Computed values

Compound  Functional  Remark  Result
ruthenium dioxide contact to SiGe(110)  r2SCAN with HSE06 band edges  this method failed its lab check  n-type SBH 0.91 eV; p-type SBH 0.12 eV
P63/mmc Zn(0001) on P63/m Si3N4(0001)  r2SCAN+rVV10  -  shortest nearest-neighbor distance across the interface 2.11 Å; interface dipole potential step ΔV -0.41 eV
rhombohedral Ba2NF(10-11) covered by orthorhombic germanium selenide (100)  r2SCAN+rVV10  -  separation work 0.45 J/m^2; shortest nearest-neighbor distance across the interface 3.10 Å; interface dipole potential step ΔV 1.77 eV
film of rhombohedral thallium antimony telluride (01-12) on orthorhombic molybdenum trioxide (100)  r2SCAN+rVV10 with HSE06 band edges  -  VBO (TlSbTe2 − MoO3) 3.20 eV
Fm-3m ScSb(100) on P4/nmm LaCuOSe(102)  r2SCAN+rVV10  -  shortest nearest-neighbor distance across the interface 2.01 Å; interface dipole potential step ΔV 0.83 eV
film of tetragonal InGaAs2(100) [zincblende (110)] on cubic indium phosphide (110)  r2SCAN+rVV10 with dielectric-dependent hybrid r2SCAN band edges  not checked against measurements  VBO (InGaAs2 − InP) 0.52 eV; CBO (InGaAs2 − InP) -0.43 eV
cubic beryllium sulfide (110) covered by c-BN(110)  r2SCAN+rVV10  -  separation work 1.12 J/m^2; shortest nearest-neighbor distance across the interface 1.73 Å; interface dipole potential step ΔV 0.32 eV
hexagonal AuSn(0001) covered by tetragonal Pd4Se(001)  r2SCAN+rVV10  -  shortest nearest-neighbor distance across the interface 2.63 Å
Be5Au contact to gallium phosphide (110)  r2SCAN with HSE06 band edges  this method failed its lab check  n-type SBH 1.33 eV; p-type SBH 0.90 eV
cubic YPo(100) covered by marcasite-type nickel diantimonide (101)  r2SCAN+rVV10  -  separation work 1.18 J/m^2; shortest nearest-neighbor distance across the interface 2.79 Å; Φ(NiSb2) − Φ(YPo) 1.37 eV
molybdenum(110)/1L-HfS2 contact  r2SCAN+rVV10  the sheet didn't stay whole  unrelaxed work of adhesion 2.277 J/m^2; vertical distance between the monolayer and the surface 2.041 Å; WF of the contact 4.615 eV; change in E_vac after adding the 2D layer 0.268 eV
Fd-3m Si(111) on Pnnm OsSb2(010)  r2SCAN+rVV10  -  shortest nearest-neighbor distance across the interface 2.35 Å
orthorhombic scandium aluminate (001) covered by cubic Cu3Au(110)  r2SCAN+rVV10 with HSE06 band edges  this method failed a lab check: a barrier's change between two metals on one substrate  n-type SBH 3.47 eV; p-type SBH 3.06 eV
Ti(Al) solid solution  r²SCAN  -  concentration coefficient of the stacking fault energy (SFE) -15.318 mJ/m² per at.%; stacking fault energy of the pure metal 349.498 mJ/m²; lattice volume expansion per solute atom -2.361 Å^3
film of cubic cesium tellurium bromide (100) on spinel magnesium scandium sulfide (100)  r2SCAN+rVV10 with HSE06 band edges  -  VBO (Cs2TeBr6 − MgSc2S4) 0.10 eV; CBO (Cs2TeBr6 − MgSc2S4) -0.07 eV
crystalline Ta on amorphous Al2O3 with 7 O/nm² between them  r²SCAN  a learned potential made the glass  vacuum work function of the electrode cleaved from the insulator 4.723 eV; unrelaxed W_sep 1.785 J/m^2